First-principles data

We ran DFT-PBEsol on Co7Cu3 [P-6m2, #187] and found that its unit-cell parameter a is 2.459 Å and its unit-cell parameter c is 20.37 Å.
We ran r2SCAN+D3(BJ) on Au substituting for Hg in cinnabar (HgS) [P3221] (1 in 12) and found that its unit-cell parameter a is 4.109 Å, its unit-cell parameter c is 9.536 Å, its average distance from the dopant site to its 2 nearest neighbors is 2.352 Å and its volumetric strain based on volume per atom is -3.198 %.
When CaCuSn [Pnma, #62] is calculated with DFT-r2SCAN, the unit-cell parameter a is 7.389 Å, the unit-cell parameter b is 4.560 Å and the unit-cell parameter c is 7.843 Å.
When Cl substituting for Se in AgAlGeSe4 [I-4] (1 in 20) is calculated with DFT-HSE06, the unit-cell parameter a is 5.893 Å, the unit-cell parameter c is 10.52 Å, the average distance from the dopant site to its 3 nearest neighbors is 2.686 Å and the volumetric strain based on volume per atom is 1.522 %.
When Ge3Si2Sn2 [P1, #1] is calculated with DFT-PBEsol, the unit-cell parameter a is 4.144 Å, the unit-cell parameter b is 4.146 Å and the unit-cell parameter c is 23.78 Å.
We ran DFT-r2SCAN on Ba3Cu2Si4 [C2/m, #12] and found that its unit-cell parameter a is 12.48 Å, its unit-cell parameter b is 4.110 Å and its unit-cell parameter c is 8.872 Å.
We ran DFT-HSE06 on La2Se3 [R-3c] and found that its unit-cell parameter a is 7.620 Å, its unit-cell parameter c is 19.94 Å, its D_calc is 5.114 g/cc, its mean nearest-neighbour (NN) spacing is 2.980 Å and its closest atom–atom distance is 2.980 Å. Experimentally, La2Se3 (I-43d) has a density of 6.32 g/cm³.
When a Na substitutional on Sr (NaSr) in AtBaBiSr [R3m, #160] (site fraction 1/7) is calculated with DFT-r2SCAN, the unit-cell parameter a is 5.034 Å, the unit-cell parameter c is 24.95 Å, the average distance from the dopant site to its 6 nearest neighbors is 3.595 Å and the volumetric strain based on volume per atom is -0.449 %.
When a Si substitutional on Ga (SiGa) (site 1 of 5) in Al3As5Ga5P3 [P3m1, #156] (site fraction 1/15) is calculated with DFT-r2SCAN, the unit-cell parameter a is 3.950 Å, the unit-cell parameter c is 25.88 Å, the average distance from the dopant site to its 4 nearest neighbors is 2.341 Å and the volumetric strain based on volume per atom is -0.108 %.
When a Cl substitutional on O (Cl_O) (site 1 of 2) in Ca2O3V [Immm, #71] (site fraction 1/24) is calculated with DFT-HSE06, the unit-cell parameter a is 3.295 Å, the unit-cell parameter b is 4.711 Å, the unit-cell parameter c is 9.800 Å, the average distance from the dopant site to its 6 nearest neighbors is 2.525 Å and the volumetric strain based on volume per atom is 2.838 %.
When V substituting for Ag in orthorhombic AgCNS [Pnnm] (1 in 8) is calculated with DFT-PBEsol, the unit-cell parameter a is 6.736 Å, the unit-cell parameter b is 11.04 Å, the unit-cell parameter c is 4.021 Å, the average distance from the dopant site to its nearest neighbor is 1.943 Å and the volumetric strain based on volume per atom is -5.499 %.
When γ-N3Nb4 is calculated with DFT-r2SCAN, the unit-cell parameter a is 4.396 Å and the unit-cell parameter c is 8.615 Å. Measurements on N3Nb4 (I4/mmm) find a = 4.382, c = 8.632 Å (tetragonal ordered).
When N3O2Ti8 [C2/m, #12] is calculated with DFT-PBEsol, the unit-cell parameter a is 10.29 Å, the unit-cell parameter b is 5.889 Å, the unit-cell parameter c is 5.154 Å, the D_calc is 5.193 g/cc, the mean nearest-neighbour (NN) spacing is 2.059 Å and the angle β between the conventional lattice vectors a and c is 110.6 deg.
We ran DFT-r2SCAN on a Ge substitutional on Ga (GeGa) in BGaO4Pb [Pnma, #62] (site fraction 1/4) and found that its unit-cell parameter a is 6.866 Å, its unit-cell parameter b is 5.896 Å, its unit-cell parameter c is 8.210 Å, its average distance from the dopant site to its 6 nearest neighbors is 1.917 Å and its volumetric strain based on volume per atom is -3.535 %.
We ran DFT-r2SCAN on HgMg3S6Zn2 [Cm, #8] and found that its unit-cell parameter a is 14.75 Å, its unit-cell parameter b is 3.965 Å and its unit-cell parameter c is 9.404 Å.
We ran r2SCAN+D3(BJ) on AgCN4H4 [P-1] and found that its unit-cell parameter a is 5.634 Å, its unit-cell parameter b is 5.952 Å and its unit-cell parameter c is 6.344 Å.
When Pb3S2Se [P21/m] is calculated with DFT-r2SCAN, the unit-cell parameter a is 7.401 Å, the unit-cell parameter b is 4.272 Å, the unit-cell parameter c is 10.47 Å, the D_calc is 7.672 g/cc, the mean nearest-neighbour (NN) spacing is 3.004 Å and the angle β between the conventional lattice vectors a and c is 90.05 deg.
When Ag substituting for Au (3-fold site) in Y3Au4Si4 [Immm] (12.5% Ag) is calculated with DFT-r2SCAN, the unit-cell parameter a is 4.126 Å, the unit-cell parameter b is 4.213 Å, the unit-cell parameter c is 24.93 Å, the average distance from the dopant site to its 3 nearest neighbors is 2.414 Å and the volumetric strain based on volume per atom is 0.177 %.
We ran DFT-PBEsol on Au substituting for Co (site 3 of 3) in Fe6Co5Pd [P-3m1] (1 in 15) and found that its unit-cell parameter a is 4.025 Å, its unit-cell parameter c is 9.955 Å, its average distance from the dopant site to its 8 nearest neighbors is 2.555 Å and its volumetric strain based on volume per atom is 1.679 %.
We ran DFT-HSE06 on a S substitutional on O (SO) (next to 1 Si) in sillimanite (Al2O5Si) [Pnma, #62] (site fraction 1/20) and found that its unit-cell parameter a is 7.774 Å, its unit-cell parameter b is 5.826 Å, its unit-cell parameter c is 7.651 Å, its average distance from the dopant site to its nearest neighbor is 2.059 Å and its volumetric strain based on volume per atom is 4.245 %.
We ran r2SCAN+rVV10 on 6R-TaSe2 [R3m] and found that its unit-cell parameter a is 3.469 Å and its unit-cell parameter c is 38.01 Å. As measured, it has a = 3.46, c = 37.9 Å (6R, phase reported at Ta excess x 0.03-0.25).
We ran DFT-PBEsol on a Sn substitutional on Al (SnAl) (site 1 of 4) in Al4Cu5Ni [P3m1, #156] (with 25% tin) and found that its unit-cell parameter a is 2.775 Å, its unit-cell parameter c is 21.22 Å, its average distance from the dopant site to its 12 nearest neighbors is 2.930 Å and its volumetric strain based on volume per atom is 9.440 %.
When a Sn substitutional on As (SnAs) (next to 2 Bi and 4 Sb) in As2BiSb [Pm, #6] (site fraction 1/16) is calculated with DFT-r2SCAN, the unit-cell parameter a is 4.533 Å, the unit-cell parameter b is 4.114 Å, the unit-cell parameter c is 6.158 Å, the average distance from the dopant site to its 6 nearest neighbors is 3.119 Å and the volumetric strain based on volume per atom is 1.887 %.
When Sn substituting for In in BeInAlSe4 [I-4] (1 in 8) is calculated with DFT-r2SCAN, the unit-cell parameter a is 5.650 Å, the unit-cell parameter c is 10.71 Å, the average distance from the dopant site to its 4 nearest neighbors is 2.702 Å and the volumetric strain based on volume per atom is 0.622 %.
When Au substituting for Ir (site 1 of 4) in Ti2Ir9Co [P4/mmm] (1 in 36) is calculated with DFT-PBEsol (remark: not the ground state), the unit-cell parameter a is 3.812 Å, the unit-cell parameter c is 11.46 Å, the average distance from the dopant site to its 12 nearest neighbors is 2.718 Å and the volumetric strain based on volume per atom is 0.387 %.
When a Pb substitutional on Tl (PbTl) in Br4Cl2TeTl2 [C2/m, #12] (site fraction 1/8) is calculated with DFT-r2SCAN, the unit-cell parameter a is 12.72 Å, the unit-cell parameter b is 7.613 Å, the unit-cell parameter c is 7.676 Å, the average distance from the dopant site to its 11 nearest neighbors is 3.707 Å and the volumetric strain based on volume per atom is 1.963 %.
We ran DFT-r2SCAN on B6NbTa2 [P-31m, #162] and found that its unit-cell parameter a is 5.354 Å and its unit-cell parameter c is 3.318 Å.
When Sr4CaS5 [I4/mmm] is calculated with DFT-r2SCAN, the unit-cell parameter a is 4.233 Å and the unit-cell parameter c is 29.86 Å.
When V substituting for Ni in L12 Ni3Sn [Pm-3m] (1 in 24) is calculated with DFT-r2SCAN, the unit-cell parameter a is 3.704 Å, the average distance from the dopant site to its 12 nearest neighbors is 2.638 Å and the volumetric strain based on volume per atom is 1.291 %.
We ran DFT-PBEsol on Nb2Co3Zn2 [R-3m] and found that its unit-cell parameter a is 4.183 Å, its unit-cell parameter c is 18.97 Å, its D_calc is 8.549 g/cc, its mean nearest-neighbour (NN) spacing is 2.435 Å and its closest atom–atom distance is 2.419 Å.
When Pb substituting for Sn in a sheet of Hf2SnSe6 (1 in 4) is calculated with DFT-HSE06, the unit-cell parameter a is 6.596 Å, the distance between the outermost atomic planes is 3.185 Å, the average distance from the dopant site to its 6 nearest neighbors is 2.799 Å and the change in the in-plane area per atom is 0.494 %.
We ran DFT-r2SCAN on Ba3InO9Ti2 [P-3m1, #164] and found that its unit-cell parameter a is 5.768 Å and its unit-cell parameter c is 7.090 Å.